Computed values

| compound | space group | system | functional | remark | result | experimental value |
|---|---|---|---|---|---|---|
| monoclinic Cu₂In₂SSe₃ | #5 | - | DFT (LDA) | - | lowest zone-centre optic mode frequency (negative when imaginary) 61.40 cm^-1 | - |
| tetragonal TaNbN | #129 | +1.6% axial strain along [110] at fixed cross-section | SevenNet-0 (machine-learned potential) | - | strain energy Es 3.821 meV/atom; axial stress under uniaxial loading (tensile positive) 5.635 GPa | - |
| trigonal ZrRuN₂ | #156 | under 10 GPa | optB88-vdW | - | DOS near EF (about ±0.2 eV) 0.426 states/eV per atom | - |
| trigonal GaBiO₄ | #152 | -3% isotropic strain within the (0001) plane | HSE06@PBE | - | calculated bandgap energy 2.26 eV | - |
| TmMg | Pm-3m | - | PBE+D3+U | doubtful: the average over energy may be far from the value at the Fermi level itself, and can even change the other way | DOS near EF (about ±0.2 eV) 4.061 states/eV per atom; mean Fermi speed 0.944 10⁵ m/s; spin polarization near the Fermi level -78.63 % | - |
| SnSiO4 | P2 | +1% uniaxial strain along [010] | PBEsol+D3 | - | hole conductivity effective mass (directional harmonic mean) 4.342 m0 | - |
| orthorhombic BN | #42 | - | vdW-DF-cx | doubtful: it includes the strain energy of another functional's geometry | formation energy per atom -1.34 eV per atom | BN (phase not stated): formation enthalpy = -254.4 kJ/mol (298 K) |
| Ni6Al7In2 | R3 | +2.4% uniaxial strain along [1-100], other dimensions held | DFT-PBE | - | DOS near EF (about ±0.4 eV) 0.309 states/eV per atom; strain energy Es 5.536 meV/atom; axial stress under uniaxial loading (tensile positive) 4.836 GPa | - |